Simulation summary

| Crystal | System | Method | Remark | Oxygen-17 quadrupolar coupling C_Q [MHz] |
|---|---|---|---|---|
| a-In-Ga-O (cation ratio In:Ga = 1:2) | O atom (bonded to 2 In and 1 Ga at 1.78 to 2.13 Å), defect-free, melt-quenched sample 3 | HSE06 on r2SCAN geometries | such values missed their lab check; a learned potential made the glass | 6.59 |
| a-InGaZnO (In:Ga:Zn = 1:4:1) | O atom (bonded to 1 In and 3 Ga; 2.83 Å from the defect) at interstitial H (charge -1; as H on metal; nearest metals Ga at 1.7 Å, Zn at 1.8 Å, Ga at 2.8 Å, Ga at 3.0 Å and Ga at 3.1 Å) | HSE06 on r2SCAN geometries | such values missed their lab check; a learned potential made the glass; usually not the lowest form at this charge | 2.55 |